Simulation summary

1. missing oxygen atom near the interface of o-Hf₀.₅Zr₀.₅O₂(100) on a-SiO₂, 0.7 Å beyond interface 1, inside orthorhombic Hf₀.₅Zr₀.₅O₂: HSE06 (remark: one site in one model; this method missed its lab check) trap level E_t(+2/+1) referenced to E_V of orthorhombic Hf₀.₅Zr₀.₅O₂ 4.43 eV, trap level E_t(+1/0) referenced to E_V of orthorhombic Hf₀.₅Zr₀.₅O₂ 4.88 eV